Simulation summary

DFT (PBE) predicts that Zr3CuPd3Si2 (P-62m) has a mean density of states in a window of roughly ±0.4 eV centred on E_F of 0.533 states/eV per atom. DFT (PBE) predicts that Ag1 Ca2 Si1 (#38) has a cell volume per atom of 25.5 Å^3/atom. r²SCAN+rVV10 gives a two-dimensional crystal of Bi2 Ge1 Se2 Te2 (#160) (2 layers) (remark: doubtful: the gap is so narrow that the bands may be crossed or inverted) a calculated electronic band gap of 0.10 eV. SevenNet-0 (machine-learned potential) gives AuBeSb (P63mc) (remark: doubtful: it relaxed to a cell whose proportions differ from the given one's by over 8%) a formation energy from the elements of 0.02 eV/atom. revPBE+D3(BJ) predicts that an In atom occupying a Si lattice site (InSi) in ordered Ge1.5Si1.5N4 (#174) (1 in 6) (remark: doubtful: it includes the strain energy of another functional's geometry) has an energy of substitution of 5.70 eV. r2SCAN meta-GGA gives Ir substituting for Pt in FePtNi6 (P4/mmm) (1 in 4) a mean density of states in a window of roughly ±0.4 eV centred on E_F of 0.926 states/eV per atom, a spin polarisation near the Fermi level of -63.75 %, a net spin magnetic moment per cell of 32.88 Bohr magnetons and a largest local magnetic moment (spin contribution) of 3.181 Bohr magnetons. DFT (PBE) gives a (111)-oriented surface of face-centered cubic silver (7.2 Å film) an average distance from each atom to its closest neighbor of 2.917 Å, a distance between the top and bottom atomic planes of the slab of 4.751 Å and a shortest interatomic distance of 2.917 Å. DFT (PBEsol) predicts that a (11-20)-oriented surface of Ag1 As1 Ba1 (#194) (9.1 Å film) has a calculated lowest direct band-gap energy E_dir of 0.446 eV. DFT (PBEsol) gives a (0001)-oriented surface of hexagonal diamond (carbon) (18.7 Å film, hydrogen-capped) a calculated lowest direct band-gap energy E_dir of 2.283 eV. In experiments on bulk C (diamond, Fd-3m), the smallest direct gap is 7.3 eV. DFT (PBE) predicts that the (010) surface of Mg3Cd2O5 (Immm) (8.9 Å film) has an electron affinity of 3.36 eV. DFT-LDA predicts that a (0001)-oriented surface of alpha-quartz germanium dioxide (#154) (7.7 Å film) has an electron affinity of 6.06 eV. DFT (PBE) predicts that a Nb atom occupying a Hf lattice site (NbHf) (site 2 of 4) in ordered HfS0.5Se0.5Te (#156) (1 in 12) (remark: doubtful: it includes the strain energy of another functional's geometry) has an energy of substitution of 1.47 eV.